First-principles data

Crystal & System & Method & Remark & Result \\
\hline
tetragonal (P42/nmc) HfO2 with Cd on 3.12% of the cation sites and compensating vacancies on 1.56% of the O sites & stress-free, one quasi-random Hf31CdO63 cell & r²SCAN & the same calculation in r2SCAN+rVV10 missed its lab check; the tetragonal cell is distorted, and is tetragonal only on average; the cell is held, and may deform if free; linear only in small fields; functionals disagree widely; the atoms moved further after the cell was relaxed, which leaves some stress & average clamped static dielectric constant 143.5; smallest principal static relative permittivity, strain-clamped 22.2; middle principal static relative permittivity at fixed strain 68.2; largest principal static dielectric constant at fixed strain 340.0 \\
charge-compensated Ca-doped tetragonal ZrO2 (P42/nmc) with Ca on 3.12% of cation sites and vacancies on 1.56% of O sites & Zr31CaO63 SQS supercell, one configuration, matched to the polar phase's (111) plane at -3% biaxial strain, own lowest-energy orientation & GGA-PBEsol & the same calculation in r2SCAN+rVV10 missed its lab check; the tetragonal cell is distorted, and is tetragonal only on average & average clamped static dielectric constant 37.0; out-of-plane static dielectric constant (constant strain, fourfold axis ~55° from the surface normal) 46.1; smallest principal static relative permittivity, strain-clamped 18.2; middle principal static relative permittivity at fixed strain 36.5; largest principal static dielectric constant at fixed strain 56.4 \\
tetragonal P42/nmc HfO2 with Ce substituting 3.12% of the cations & relaxed lattice parameters and positions (zero stress), one Hf31CeO64 SQS, no configurational averaging & r²SCAN & the same calculation in r2SCAN+rVV10 missed its lab check; functionals disagree widely & average clamped static dielectric constant 120.9; smallest principal static relative permittivity, strain-clamped 17.4; middle principal static relative permittivity at fixed strain 167.8; largest principal static dielectric constant at fixed strain 177.6 \\
rutile TiO2 with 2 Ga for Ti and 1 O vacancy in 8 formula units & lowest arrangement found, (001) film at +2% biaxial strain, space group P1, the ideal rutile cell's axes a ≤ b, single domain at 0 K and fixed strain & LDA & the same calculation in r2SCAN+rVV10 missed its lab check; the cell is polar, so this may be a frozen ferroelectric's response; undoped rutile TiO2 comes out much too soft & directionally averaged static relative permittivity ε_r 178; static dielectric constant perpendicular to the film 52.7; static ε_r (E ∥ a) 226; b-axis static k value 257; total (ionic + electronic) dielectric constant in the c direction 52.8 \\
12.5 cat.% Si-doped tetragonal ZrO2 (P42/nmc), dopants filling adjacent cation planes in turn normal to the polar-phase b axis & Zr28Si4O64 supercell, zero stress & LDA & the same calculation in r2SCAN+rVV10 missed its lab check & average clamped static dielectric constant 27.9; smallest principal static relative permittivity, strain-clamped 26.1; middle principal static relative permittivity at fixed strain 26.2; largest principal static dielectric constant at fixed strain 31.4 \\
monoclinic Hf0.5Zr0.5O2, space group P21/c, with Ce substituted on 6.25% of the cation sublattice & Hf15Zr15Ce2O64 SQS supercell, one configuration, matched to the polar phase's (111) plane at +3% biaxial strain, own lowest-energy orientation & r²SCAN & not checked against measurements & average clamped static dielectric constant 21.5; static ε^S_33 in the film frame, long axis at ~55° and twofold axis at ~55° to the film normal, normal within the obtuse monoclinic angle 21.7; average high-frequency dielectric constant ε_∞ 4.96; smallest principal static relative permittivity, strain-clamped 17.7; middle principal static relative permittivity at fixed strain 22.4; largest principal static dielectric constant at fixed strain 24.4 \\
perovskite-phase SrTiO3 with 1 scandium substituted for titanium and 1 hydrogen interstitial for every 8 formula units & stress-free P1 cell, most stable ordering found, pseudocubic frame with a ≤ b ≤ c, single-domain state at 0 K, strain held fixed & LDA & the same calculation in r2SCAN+rVV10 missed its lab check; the cell is polar, so this may be a frozen ferroelectric's response; omits the quantum motion that keeps real SrTiO3 non-polar & directionally averaged static relative permittivity ε_r 148; static ε_r (E ∥ a) 106; b-axis static k value 228; total (ionic + electronic) dielectric constant in the c direction 109 \\
polar orthorhombic (Pca21) Hf0.5Zr0.5O2 with Mg on 3.12% of the cation sites and compensating vacancies on 1.56% of the O sites & (111) film at -1% biaxial strain, one quasi-random Zr16Hf15MgO63 cell & GGA-PBEsol & not checked against measurements & average clamped static dielectric constant 23.6; ε_⊥ (static, normal to the film plane, fixed strain) 24.5; average high-frequency dielectric constant ε_∞ 5.25; static relative permittivity ε_r along the long axis a at constant strain 20.5; b-axis static k value at fixed strain 25.3; ε_33^S (static, polar axis c) 24.9 \\